Calculated properties

At the harmonic transition-state theory on r2SCAN+rVV10//rev-vdW-DF2 level, the reaction Ru(CH2CHCHCH2)(PhEt)* + O* → Ru(CH2CHCHCH)(PhEt)* + OH* on Ru(10-15) (PhEt: ethylbenzene) (remark: the same calculation in rev-vdW-DF2 missed its lab check on barriers; an adsorbate's ring lies on the surface, and has nearly left its metal; a lower path, on which other bonds change too, may exist; a much lower path may exist; further bonds break past the saddle) shows a log10 of the backward rate constant in s⁻¹ (300 °C, per site at unit coverages) of -17.2.
At the DD-PBE0 on HSE06 geometries level, the Cl<sub>O</sub>–Ta<sub>Zr</sub> center in monoclinic zirconia (charge +1, spin 1/2, on the O site with 3 Zr at a mean 2.09 Å, about C1 symmetry, nucleus: Cl with 1 Ta at 2.37 Å, 2 Zr at 2.45 to 2.61 Å and 3 O at 2.63 to 2.71 Å, part of the defect, 2.37 Å from the atom with the most spin) shows a quadrupole coupling eQVzz/h of ³⁵Cl of -13.5 MHz and a net spin on the atom (in its Voronoi cell) of 0.028 electrons.
According to r2SCAN ΔSCF on r2SCAN+rVV10 geometries, a surface Co atom (bonded to 9 Co, and to 2 C of the adsorbate; 0.2 Å above the adsorbate-free surface's top heavy atom; one of 2 alike) beside intact adsorbed RuCp2 on clean Co(0001) (coverage 1.19 per nm²) (remark: its lab check passed, but had no case like this; partly dissociated, with a bond stretched by over 18%; at best metastable, as a reacted form is lower; about the mean of a spin-split line) has a core-level Co 2p3/2 binding-energy shift (relative to the substrate's own line) of -0.14 eV, an initial-state part of the Co 2p3/2 shift (relative to the substrate's own line) of -0.20 eV and a final-state (screening) part of the Co 2p3/2 shift (relative to the substrate's own line) of 0.06 eV.
At the r2SCAN+rVV10 level, the reaction H* + H* → H2(g) (recombinative desorption) at a threefold atom at the trench's edge and the dimer atom that it bears (In-H and As-H) on otherwise pristine InAs(001)-(2×4)β2 (2.96 nm² cell) (remark: not checked against measurements) shows a reaction energy (to the separated products) of 0.04 eV, a reaction energy (to the adsorbed products, before desorption) of -0.03 eV and a desorption energy of the gaseous product of 0.07 eV.
At the r2SCAN level, Ag substituting for Al at the Σ3 (111)[1-10] symmetric tilt grain boundary in NiAl with the CsCl structure (one solute atom per 0.57 nm²) (remark: not checked against measurements; the fracture surfaces are metastable) shows a Rice-Wang change in the work of separation per solute atom (negative if embrittling) (solute at its most stable site on either fracture surface) of -0.62 eV, a change in the work of separation per area (solute at its most stable site on either fracture surface) of -0.17 J/m² and a free-surface segregation energy from a substitutional site in bulk NiAl (negative if bound) (solute at its most stable site on either fracture surface) of -1.01 eV.
According to binary-encounter-Bethe (BEB) theory on G0W0 levels//ωB97X-D3(BJ), gaseous Sn(hmds) (name: (bis(trimethylsilyl)amido)tin) (remark: not checked against measurements) has a total electron-impact ionization cross section at 50 eV of 32.9 Å², a total electron-impact ionization cross section at 70 eV of 33.6 Å², a total electron-impact ionization cross section at 100 eV of 31.8 Å², a total electron-impact ionization cross section at 200 eV of 24.2 Å², a total electron-impact ionization cross section at 500 eV of 13.7 Å² and a total electron-impact ionization cross section at 1000 eV of 8.20 Å².
At the optB88-vdW//rev-vdW-DF2 level, the reaction TiI4* → TiI3* + I* on Si-terminated C54-TiSi2(111) precovered with 8.8 CH3 per nm² (1.36 nm² cell) (remark: the same calculation in rev-vdW-DF2 missed its lab check on clean surfaces' barriers; the surface itself rearranges; the layer rearranges into a higher form than its reference, and a lower one may exist; may include a further rebuilding of the surface) shows an activation barrier from the adsorbed reactant of 1.58 eV and an energy of the transition state relative to the gas-phase reactant of 0.78 eV.
According to HSE06, tetragonal HfO<sub>2</sub> (P42/nmc) with cation sites 3.12% occupied by Mg and O sites 1.56% vacant for compensation and 1.56% vacant uncompensated (stress-free, one quasi-random Hf31MgO62 cell) (remark: not checked against measurements; the tetragonal cell is distorted, and is tetragonal only on average; the cell is held, and may deform if free) has a mean optical permittivity of 4.53.
At the r2SCAN level, S on N's site at the perfect basal screw dislocation in AlN (P63mc) (Burgers vector 1/3⟨11-20⟩, line along ⟨11-20⟩, core structure: shuffle set, in the middle of a six-membered ring, one defect per 12.4 Å of line) (remark: this method missed its lab check in Si) shows a binding energy to the dislocation (positive if they attract, charge +1) of 1.23 eV.
At the LDA level, wurtzite AlN co-doped with B (4.17% of cation sites) and Gd (4.17% of cation sites) (stress-free, one quasi-random Al44B2Gd2N48 cell, lowest unconstrained path found for polarization reversal in 48 formula units) (remark: not checked against measurements) shows a switching barrier of 80.4 meV per formula unit.
According to rev-vdW-DF2, the dissociation step SiH<sub>3</sub>CH<sub>3</sub>(a) → CH<sub>3</sub>(a) + SiH<sub>3</sub>(a) on the Si-terminated Mo<sub>3</sub>Si(110) slab with extra Si preadsorbed at an areal density of 8.9 nm⁻² (1.35 nm² cell) (remark: the surface itself rearranges) has a C-Si distance in the transition state (breaking bond) of 2.17 Å, a magnitude of the transition state's imaginary frequency (rigid slab) of 269 cm-1, a net Bader charge on the adsorbate in the transition state of -0.37 e and a zero-point correction to the forward barrier of -0.03 eV.
At the DD-RSH-CAM level, Zn<sub>i</sub> in antimonselite (antimony selenide) (remark: a further charge may be stable; a lower state may be missing; this method missed its lab check) shows a highest stable charge of 2 e and a lowest stable charge of 0.00 e.